r²SCAN predicts that B₁₂Tb (Fm3̄m, #225) has a plasma frequency of 5.36 eV, an rms electron group velocity at EF of 10.9 ×10⁵ m/s and an electrical resistivity times electron MFP of 18.6 ×10⁻¹⁶ Ω m².

r²SCAN gives SrFe2AsP (I4mm) an average Bader charge of Sr of 1.45 e, an average Bader charge of Fe of 0.50 e, an average Bader charge of As of -1.17 e and an average Bader charge of P of -1.28 e.

r²SCAN predicts that Cs₂F₆NaTl (Fm3̄m, #225) has an energy separation ΔE to the next valence band of 0.00 eV.

r²SCAN gives IrSr (Cmcm, #63) an average Bader charge of Sr of 1.33 e and an average Bader charge of Ir of -1.33 e.